With r2SCAN+rVV10, we obtain for gadolinium-doped wurtzite AlN (16.7% of cation sites) ((0001) film at -3% biaxial strain, one quasi-random Al40Gd8N48 cell) (remark: not checked against measurements) a piezoelectrically stiffened longitudinal sound velocity along the c axis of 8.84 km/s.

Calculations on the reaction CH3(g) + H* → CH4(g) (abstraction by a radical) at a surface Al atom on H-covered AlN(0001) (H on three top atoms in four, 1.00 nm² cell) with RPBE//r2SCAN+rVV10 (remark: r2SCAN+rVV10 missed its lab check on barriers) yield an activation barrier relative to the adsorbed state of 0.36 eV, an apparent barrier referenced to separated reactants of -0.17 eV, a reverse reaction barrier relative to the adsorbed product state of 0.96 eV and an energetic span of the reaction path, desorption included (largest rise from any state to a later one) of 0.36 eV.

Calculations on the gas-phase dissociation SiMe(OH)2 → Si(OH)2 + CH3 with B2GP-PLYP-D3(BJ)//ωB97X-D3(BJ) (remark: not checked against measurements) yield a bond strength (BDE, 0 K) of 1.70 eV.

With r2SCAN, we obtain for defect-free O site near the all-amorphous interface of Al₂O₃ on InGaZnO₄ (3.2 Å into the amorphous Al2O3 from interface 1, total charge +1, reaction: O-H → H on another O, sought towards the channel's middle) (remark: one path at one site in one model; the products have a lower arrangement; not checked against measurements) an activation energy for the reverse reaction, Ea,r of 0.72 eV and a total-energy change from initial to final state of 0.11 eV.

Calculations on the etch step (*O)3Si(OH) + HF(g) + NH3(g) → (*O)3SiF + H2O(g) + NH3(g) (HF replacing OH, with NH3 as the proton's relay) on amorphous SiO2 with 4.1 OH per nm² (at a site where one Si atom starts bonded to O at 1.59, O at 1.61, O at 1.64, O at 1.65 Å, 1.45 nm² cell) with r2SCAN+rVV10 (remark: one patch of a glass that a learned potential made; one site of one small amorphous model; the surface is metastable, as it has a lower form) yield a zero-point-energy correction to the reactant co-adsorption energy before reaction of 0.17 eV and a zero-point energy correction to the reaction energy, from separated reactants to separated products of 0.00 eV.

Calculations on the Mo adatom on Al-terminated A15 Mo3Al(111) (ideal cut, lowest-energy termination) with RPBE (remark: not checked against measurements; its lowest form is Mo on Al's site plus Al adatom; uses lower magnetic states in which it wasn't relaxed; this ideal face wouldn't be stable in equilibrium) yield an effective formation energy (stoichiometric bulk reference, 300 °C) of -0.03 eV.

Calculations on Cu at the Σ5 (001) twist grain boundary in fcc Rh (one solute atom per 0.72 nm²) with PBEsol (remark: only its sign in r2SCAN was checked against measurements) yield an effect of solute on work of separation, per solute atom, Rice-Wang (positive = cohesion-enhancing, negative = embrittling), ground-state solute site on either fracture surface of -0.32 eV.

Calculations on the gas-phase reaction GaCl2(OSiH3) → GaCl(OSiH3) + Cl with ωB97M-V//PBE0-D3(BJ) (remark: not checked against measurements) yield a BDE_298 of 406.3 kJ mol⁻¹, a reaction free energy at 298 K and 1 bar of 367 kJ mol⁻¹, a reaction free energy at 500 K and 1 bar of 339 kJ mol⁻¹ and a reaction free energy at 700 K and 1 bar of 312 kJ mol⁻¹.

Calculations on the initial uptake of trichloro(cyclopentadienyl)hafnium after the inhibitor bis(dimethylamino)dimethylsilane (100 Pa; a full layer wherever it stays) on bare Ru(0001) surface relative to amorphous HfO₂ with 6.7 OH nm⁻² (precursor at 10 Pa) with transition-state theory on r2SCAN+rVV10 (no better than guessing on published processes) (remark: this method missed its lab check on sticking probabilities; first steps on ideal surfaces, not a film's selectivity; one patch of a glass that a learned potential made; this approach missed its lab check on selectivity; uptake on HfO2 is rough; uptake on Ru(0001) may be too high) yield a lg of the substrate-to-substrate uptake rate ratio, Ru(0001) divided by HfO₂, T = 150 °C of 2.2, a lg of the substrate-to-substrate uptake rate ratio, Ru(0001) divided by HfO₂, T = 250 °C of 1.3 and a lg of the substrate-to-substrate uptake rate ratio, Ru(0001) divided by HfO₂, T = 350 °C of 0.7.

With transition-state theory on RPBE with r2SCAN+rVV10's prefactor, we obtain for a single Cu adatom at an Ni-substituted A-type step of Cu(111), with every second edge atom replaced by Ni (remark: the same calculation in r2SCAN+rVV10 missed its lab check on barriers; the added element's arrangement is assumed; only a scale, as the barrier is under 3 kT) a terrace hopping rate per path at 25 °C of 1.5e+11 s⁻¹, a terrace hopping rate per path at 100 °C of 2.5e+11 s⁻¹, a terrace hopping rate per path at 250 °C of 4.5e+11 s⁻¹ and a terrace hopping rate per path at 400 °C of 6.3e+11 s⁻¹.

With ωB97M-V with measured sublimation enthalpies, we obtain for the reaction Mo(acac)3(g) + 0.4688 AlH3(N(CH3)3)(g) → Mo(s) + 0.4688 AlH3(g) + 51/16 CH2CCHCCH(g) + 0.4688 HCN(g) + 6 H2O(g) (acac: acetylacetonate) (remark: this method missed its lab check) an enthalpy change of the reaction at 298 K of 13.60 eV.

With r2SCAN-D4//ωB97X-D3(BJ), we obtain for the gas-phase ion-pair formation e⁻ + Mo(CO)4(CNMe) → Mo(CO)3(CNMe)⁻ + CO⁺ + e⁻ (CNMe: methyl isocyanide) (remark: not checked against measurements) an Eth (thermochemical, 0 K) of 14.13 eV.

Calculations on Zn in an interstitial position (Znᵢ) in gallium monoarsenide (charge +2, no free-carrier scattering, 1e20 defects/cm³) with HSE06 (partly with r2SCAN force constants) + T-matrix and Boltzmann transport (remark: the same calculation in r2SCAN missed its lab check on dopants that give free carriers; the defect's scattering is probably a little low) yield a lattice thermal conductivity (LTC) at T = 200 K of 36.4 W/(m K), a lattice thermal conductivity (LTC) at T = 400 K of 20.8 W/(m K) and a lattice thermal conductivity (LTC) at T = 600 K of 14.7 W/(m K).

Calculations on Sc5Ge3 (space group P63/mcm) (r2SCAN structure) with PBEsol + Boltzmann transport with a constant relaxation time (remark: the same calculation in r2SCAN missed its lab check on Hall coefficients for a constant mean free path) yield a low-field ordinary Hall constant at 295 K for a field applied along the a direction (positive if hole-like) of -10.8 ×10⁻¹⁰ m³/C, a low-field ordinary RH (295 K, H ∥ c) of -5.50 ×10⁻¹⁰ m³/C and an ordinary Hall effect (OHE) coefficient averaged over orientations at 295 K (weak field, negative for electrons) of -9.03 ×10⁻¹⁰ m³/C.

Calculations on the third transition state in the aqueous cleavage of the B-O bond of BF2-OSi(OH)3 (a cluster model of borosilicate glass) by F⁻ (3 further explicit waters, etchant at 1 mol/L, associative path; at this point: B-F forms and B-O breaks) with ωB97M-V/SMD//B3LYP-D4 yield a Wiberg bond order (WBO) of the boron–oxygen bond to the leaving group of 0.08, a charge of the central B in Knizia's intrinsic atomic orbital scheme of 1.10 e, an intrinsic atomic orbital (IAO) charge of the departing oxygen of -0.88 e and a WBI of the forming B–F bond of 0.11.

With LDA, we obtain for polar orthorhombic (Pca21) Hf0.5Zr0.5O2 with Gd on 6.25% of the cation sites and compensating vacancies on 1.56% of the O sites (clamped to the polar phase's (111) plane at 0% biaxial strain, in its own lowest orientation, one quasi-random Hf15Zr15Gd2O63 cell) (remark: not checked against measurements) an energy difference from the polar Pca2_1 film, E − E_film(Pca2_1) of 0.0 meV per formula unit.